DFT (PBEsol) predicts that the band of the Mo-O stretch of O bonded to C and three Mo (mixed with the skeletal bend at Mo bonded to 10 Mo and O; the lower in wavenumber of 2 such; one mode per cell) at the reacting site before the step OMe* + H* → MeOH (earlier: MeOH dissociates at a bond to H) on bare (110)-oriented Mo (1.1 nm² cell) has a mean length of the bonds involved in the stretch of 2.209 angstrom.
optB88-vdW on rev-vdW-DF2 geometries gives an ordered monolayer of the carboxylic acid C13H23F3O2 (R-COOH → RCOO* + ½ H2, R = 12,12,12-trifluorododecyl) on Rh(111) (clean surface) (3.22 molecules per nm², 1 per cell) (remark: this kind of calculation missed its lab check; such changes were mostly too negative; noisy by about 0.05 eV) a work function change upon coating of -0.75 eV.
HSE06-D3(BJ) on r2SCAN+rVV10 geometries gives a parallel bilayer of GaSe-type AlSe on GaSe midway between AbbA BccB and AbbA CaaC stacking (sites lettered from the bottom, anions in capitals, strained to a common lattice) (remark: not checked against measurements) an out-of-plane potential difference (top minus bottom, in vacuum) of 20.3 mV.
HISS predicts that an O vacancy with 2 Al in place of 2 Hf beside it near the interface of amorphous HfO2 on amorphous SiO2 (1.2 Å into the amorphous HfO2 from interface 1) (remark: one site in one model; one charge is only metastable; the glass itself may hold the carrier; includes a wider rearrangement of the stack; the same calculation in HSE06 missed its lab check) has an E(+1/0) − E_V, with E_V of amorphous HfO2 of -0.33 eV.
DD-RSH-CAM predicts that a W_Mg center in normal spinel MgAl2O4 has a d_NN(W–O) at q = +4 of 1.75 angstrom, an off-center distance of the W dopant, charge state +4 of 0.00 angstrom, a d_NN(W–O) at q = +3 of 1.83 angstrom, an off-center distance of the W dopant, charge state +3 of 0.01 angstrom, a d_NN(W–O) at q = +2 of 1.91 angstrom and an off-center distance of the W dopant, charge state +2 of 0.01 angstrom.
r2SCAN meta-GGA gives Ge-site Pb impurity at the 90-degree Shockley partial dislocation in Ge [Fd-3m] (Burgers vector 1/6⟨112⟩, line along ⟨110⟩, glide plane (111), core structure: glide set, with the double-period reconstruction, one defect per 16.1 Å of line) a nearest-neighbor distance of Pb in bulk, q = 0 of 2.64 angstrom, a Löwdin charge of Pb in the bulk, charge state 0 of 0.17 e and a defect-induced volume change upon relaxation in the bulk, charge 0 of 15.2 Å³.
transition-state theory on PBEsol with r2SCAN+rVV10's prefactor predicts that a single Al adatom at an A step (with a square microfacet), with In in every second site of its edge, of Al(111) (remark: the same calculation in r2SCAN+rVV10 missed its lab check on barriers; the adatom is metastable, as it's lower once it enters or rearranges the surface; the added element's arrangement is assumed) has a single-path hop rate of a step-attached adatom along the step foot at 25 °C of 4.3e+07 s⁻¹, a single-path hop rate of a step-attached adatom along the step foot at 100 °C of 4.4e+08 s⁻¹, a single-path hop rate of a step-attached adatom along the step foot at 250 °C of 6.4e+09 s⁻¹ and a single-path hop rate of a step-attached adatom along the step foot at 400 °C of 2.8e+10 s⁻¹.
r2SCAN ΔSCF on HSE06 geometries predicts that a Ge atom (bonded to 1 O at 1.82 Å and 2 Ge at 2.44 to 2.47 Å; 2.0 Å from the defect's centre; 0.8 Å into the Ge from the interface) at interstitial H (charge -1; 1.0 Å into the amorphous GeO2 from the interface) in a stack of (001)Ge/GeO2 structure (remark: atoms' shifts narrowly missed their lab check; one small model of the interface; includes a wider rearrangement of the stack; atoms move off their sites; the H stays a proton, with its electrons on the stack's own atoms) has a ΔE_B(Ge 2p) relative to the same atom in the defect-free system of -1.67 eV.
HSE06 ΔSCF on r2SCAN geometries predicts that an O atom (neighbours Ga at 1.91 Å (which has 4 O), Ga at 1.94 Å (5 O), Ga at 2.04 Å (5 O), In at 2.51 Å (6 O); 2.64 Å from the defect) at an O vacancy holding one H (charge +1; as H on metal; the missing O was bonded to 2 Ga; nearest metals Ga at 1.8 Å, Ga at 2.4 Å, Zn at 2.7 Å, Ga at 2.9 Å and Zn at 3.0 Å) in a-In–Ga–Zn–O with cation ratio In:Ga:Zn = 1:4:1 (remark: not checked against measurements; a learned potential made the glass; without the cell's charged background, about 0.2 eV higher per unit of positive charge) has an E_B(O 1s) − ⟨E_B(O 1s, defect-free film)⟩ of 0.80 eV.
r2SCAN + T-matrix and Boltzmann transport gives Sb on Zn's site in ZnTe [F-43m] (charge +1, no free-carrier scattering, 1e20 defects/cm³, 300 K, relaxation-time approximation) (remark: this method missed its lab check on dopants that give free carriers; the defect's scattering is probably a little low) a frequency below which phonons carry 50% of the heat of 1.6 THz and a phonon MFP Λ at κ_cum/κ_L = 50% of 67 nm.
rev-vdW-DF2 gives the band of the symmetric In-O stretch of OH bonded to three In (mixed with the In-O stretch of OH bonded to Hf and In; one mode per cell) at the reacting site after the step O-H* + HfCl4 → O-HfCl3* + HCl on hydroxylated bixbyite In2O3(111), with 3.4 bridging OH per nm² (1.8 nm² cell) (remark: the product may have lower forms) a mean length of the bonds involved in the stretch of 2.289 angstrom.
DD-PBE0 on HSE06 geometries predicts that a V_N-Mn_Ga pair in wurtzite GaN (charge +3, spin 2, about Cs symmetry, nucleus: Ga with 4 N at 1.92 to 1.99 Å, 3.13 Å from the atom with the most spin, mean of 2 alike) (remark: the sign means little, as η is near 1) has a C_Q(⁶⁹Ga) of 15.6 MHz.
PW6B95-D3(BJ)//ωB97X-D3(BJ) gives the bimolecular gas-phase O-transfer step from Pt(CH3)2(CO)2 + N2O to PtO(CH3)2(CO)2 + N2 (remark: the same calculation in ωB97M-V missed its lab check on transition metals' reaction enthalpies; a species has a lower, rearranged form) a 298 K reaction enthalpy of 74.4 kJ/mol.
ωB97M-V//r2SCAN+rVV10 with a CCSD(T) cluster correction gives the etch step (*O)SiF3 + HF(g) + NH3(g) → *OH + NH3(g) + SiF4(g) (HF breaking the last Si-O back bond, with NH3 as the proton's relay; once the site has reacted with 1 HF) on α-quartz SiO2(0001) with 9.7 geminal silanols per nm² (1.44 nm² cell) (remark: not checked against measurements; a proton is already shared or passed in the adsorbed state) a coadsorption energy of the two molecules before reaction (negative = bound) of -1.06 eV.
HSE06 ΔSCF on r2SCAN geometries gives an O atom (of a hydroxyl; neighbours Zn at 1.93 Å (which has 4 O), Zn at 1.97 Å (4 O); H at 0.982 Å; 0.98 Å from the defect) at interstitial H (charge +1; as a hydroxyl; nearest metals Zn at 2.4 Å, Zn at 2.6 Å, Zn at 2.6 Å, Zn at 2.8 Å and Zn at 2.9 Å) in amorphous In-Zn oxide (In:Zn = 1:5) (remark: a learned potential made the glass; includes a lasting rearrangement of the glass; without the cell's charged background, about 0.2 eV higher per unit of positive charge) an E_B(O 1s) − ⟨E_B(O 1s, defect-free film)⟩ of 0.79 eV.
r2SCAN meta-GGA gives an O atom (bonded to 1 In and 3 Zn; 1.68 Å from the defect) at interstitial H (charge +1; as a hydroxyl; nearest metals Zn at 2.3 Å, Zn at 2.3 Å, Zn at 2.6 Å, In at 2.6 Å and In at 2.8 Å) in amorphous In-Zn oxide (In:Zn = 1:1) (remark: not checked against measurements; a learned potential made the glass; without the cell's charged background, about 0.2 eV higher per unit of positive charge; with the core hole its sign may differ) an initial-state O 1s binding energy relative to the average for oxygen in the defect-free film of 0.37 eV and a defect-induced initial-state shift in the O 1s binding energy of the same atom of 0.24 eV.
TASK predicts that copper interstitial close to the amorphous HfO2/amorphous InGaZn4O7 interface (1.7 Å into the amorphous InGaZn4O7 from interface 2, bonded to 4 O at charge +3, bonded to 3 O + 2 Zn at charge +1) (remark: one site in one model; the glass itself may hold the carrier; includes a wider rearrangement of the stack; the defect moves or rebonds away from this site; its depth differs with its charge) has an E(+3/+2) − E_V, with E_V of amorphous InGaZn4O7 of 0.01 eV and an E(+2/+1) − E_V, with E_V of amorphous InGaZn4O7 of 1.69 eV.
DFT (PBEsol) gives randomly distributed Cl_Si substitutional defects in TiSi2 [Fddd] (2.9 per 100 lattice sites, or 4% of the Si sites) a N(E_F) of 0.30 states/(eV atom).
harmonic transition-state theory on rev-vdW-DF2 predicts that the reaction Ni(iPr-dad)2* → Ni(iPr-dad)* + iPr-dad* on Ni/Si-terminated NiSi(111) precovered with 1.3 N(CH3)2 per nm² (1.54 nm² cell, iPr-dad: 1,4-diisopropyl-1,4-diazabutadiene) (remark: this method missed its lab check on clean surfaces' barriers; the barrier may be too high, as the path starts above the reactants' lowest state; any barrier to entering the layer is left out; DFT didn't follow the whole path; may be too fast, as any rise to the separated fragments isn't counted) has a log10 of the reactive uptake coefficient at 300 °C, excluding site blocking by the layer of -1.4.
HSE06 hybrid DFT predicts that an Ag_i center in ferroelectric LiTaO3 [R3c] (with the pure elements as reservoirs) (remark: a lower state may be missing; the guest may have taken a host atom's site; not checked against measurements) has a formation energy for E_F in the middle of the band gap of 2.10 eV, a most stable charge state with the Fermi level at midgap of 1 e, a formation energy (charge +4, Fermi level at VBM) of -4.48 eV, a formation energy (charge +3, Fermi level at VBM) of -3.64 eV, a formation energy (charge +2, Fermi level at VBM) of -2.21 eV and a formation energy (charge +1, Fermi level at VBM) of -0.61 eV.
harmonic transition-state theory on rev-vdW-DF2 predicts that H2* → 2 H* on the (110) facet of RhAl, Al/Rh-terminated and precovered with 3.0 N(CH3)2 per nm² (1.01 nm² cell) (remark: this method missed its lab check on clean surfaces' barriers) has a log10 of the reverse rate constant in s⁻¹ at 300 °C, per site at unit coverages of 6.1 and a log10 of the reactive uptake coefficient at 300 °C, excluding site blocking by the layer of -0.1.
RPBE ΔSCF on r2SCAN+rVV10 geometries predicts that a C atom (in C5O5W; bonded to O and W, and to Pt of the surface; one of 3 alike) of the adsorbed product of the step W(CO)6 → W(CO)5* + CO* on adsorbate-free Pt (111) facet (coverage 0.94 per nm²) (remark: its lab check passed, but had no case like this; the program warned about the relaxation's electronic state; the product may have lower forms) has a C 1s core-level binding energy relative to E_F (calibrated against one experimental peak) of 285.33 eV.
r2SCAN molecular dynamics gives the recoil ejection of GaCl from the surface of initially bare amorphous InGaZnO4, then with 7.7 HCl per nm² added (kick along the outward normal to the group GaCl as a whole with ligands that it shared with its neighbours, which has 3 Ga-O, 1 Ga-Cl and 1 Cl-Zn bonds to the surface and whose Ga lies 4.11 Å below the highest atom, 1.16 nm² cell at 0 K, one trajectory after a recoil of 12.54 eV, the departing fragment being the kicked atoms with any ligands that hung on them, less any that have broken away) (remark: may be off, as the trajectory didn't conserve energy well; a learned potential made the glass) a local magnetic moment of the ejected fragment (atomic spheres) at 11.8 fs of 0.00 μB, a local magnetic moment of the ejected fragment (atomic spheres) at 23.8 fs of 0.00 μB, a local magnetic moment of the ejected fragment (atomic spheres) at 37.3 fs of 0.00 μB, a local magnetic moment of the ejected fragment (atomic spheres) at 50.8 fs of 0.00 μB, a local magnetic moment of the ejected fragment (atomic spheres) at 68.8 fs of 0.00 μB and a local magnetic moment of the ejected fragment (atomic spheres) at 87.68 fs of 0.00 μB.
HISS predicts that C_i near SiO2/4H-SiC on the polar (0001) and (0001̄) faces (model 3) (1.5 Å into the 4H-SiC from interface 1, the Si face, (0001), of 4H-SiC against SiO2, bonded to 2 C + 1 Si at charge +2, bonded to 1 C + 3 Si at charge -2) (remark: one site in one model; its depth differs with its charge; the same calculation in HSE06 missed its lab check) has an ε(0/-1) − E_VBM, 4H-SiC of 2.89 eV and an ε(-1/-2) − E_VBM, 4H-SiC of 3.65 eV.
ωB97M-V//ωB97X-D3(BJ) gives gas-phase ligand exchange between Al(CH3)2Cl and BCl3 to form Al(CH3)Cl2 and BCl2CH3 an Eckart κ(T) for the highest transition state at T = 100 °C of 1.1, an Eckart κ(T) for the highest transition state at T = 200 °C of 1, an Eckart κ(T) for the highest transition state at T = 300 °C of 1 and an Eckart κ(T) for the highest transition state at T = 400 °C of 1.
r2SCAN meta-GGA predicts that decohesion between adjacent (100) planes in Si2N2O [Cmc21] (sinoite structure, axes c < b < a, a cut that shares one atomic plane's atoms between the two sides, with O outermost on both sides) (remark: this cut was chosen for its relaxed work, and a flat one may break fewer bonds) has a maximum atomic moment m_max at a rigid cleavage opening of 2.6 Å of 0.32 μB, a maximum atomic moment m_max at a rigid cleavage opening of 3.6 Å of 0.37 μB and a largest magnetic moment on any atom after complete rigid separation of 0.38 μB.
PBEsol on r2SCAN geometries gives tungsten diffusing by the vacancy mechanism in NbSi2 [P6222] (on Nb's site, paired with a vacancy of Nb, rich limits set by the pure elements or spontaneous vacancies, ignoring other compounds) (remark: the same calculation in r2SCAN missed its lab check; diffusion in real samples may be far faster) an activation energy of diffusion with equilibrium vacancies, Nb-rich of 9.06 eV and an activation energy of diffusion with equilibrium vacancies, Si-rich of 7.08 eV.
DFT (PBEsol) gives Ge diffusion along the Σ11 (113)[1-10] symmetric tilt grain boundary in fcc Cu (remark: the same calculation in r2SCAN missed its lab check) a segregation energy relative to the most stable site in bulk Cu (negative = favourable) of -0.15 eV.
DD-r2SCAN gives a Mg_Al center in 2H-AlN (net spin 1 μB at charge 0 and 0 μB at charge -1) (remark: such values missed their lab check) a Franck–Condon relaxation energy in charge state 0 after a vertical transition from charge state -1 of 0.72 eV, a HR factor, q = 0, starting at the q = -1 geometry of 11, an effective phonon frequency ħΩ for charge state 0 in the 0/-1 configuration coordinate diagram of 54 meV, a Franck–Condon relaxation energy in charge state -1 after a vertical transition from charge state 0 of 0.93 eV, a HR factor, q = -1, starting at the q = 0 geometry of 13 and an effective phonon frequency ħΩ for charge state -1 in the 0/-1 configuration coordinate diagram of 66 meV.
RPBE//rev-vdW-DF2 predicts that the reaction Mo((CH3)3CN)2(N(CH3)2)2* → Mo((CH3)3CN)2(N(CH3)2)* + N(CH3)2* on Si-terminated tetragonal MoSi2(112) precovered with 4.8 CH3 per nm² (1.65 nm² cell) (remark: the surface itself rearranges; the layer rearranges into a higher form than its reference, and a lower one may exist; the clean surface was searched harder than the layer; it binds differently on the clean surface) has a coverage-induced shift of the transition-state energy from its clean-surface value, both relative to the gas phase of 5.43 eV.
HSE06 at r2SCAN's lattice gives an O_i-Si_Al pair in sapphire (Al2O3) (charge -1, C1 symmetry, local vibrational mode: the highest of 2) (remark: its lab check passed, but had no case like this) a harmonic wavenumber for a supercell of 80 lattice sites with single-k-point sampling of 993 cm⁻¹.
B3LYP-D4/C-PCM gives SiH(GeH3)(OH)-H in water (before any attack on the bond shown by the dash) a Si–H distance to the leaving group of 1.482 angstrom.